Computed values

a-SiO₂ slab with 4.1 surface OH per nm², dicarbonyl(methylcyclopentadienyl)(nitrosyl)molybdenum adsorbed, slab cell with a surface area of 1.45 nm²
functional: rev-vdW-DF2//r2SCAN+rVV10
remark: not checked against measurements; one patch of a glass that a learned potential made; the slab has a lower form
molecular E_ads, negative for exothermic adsorption: -1.04 eV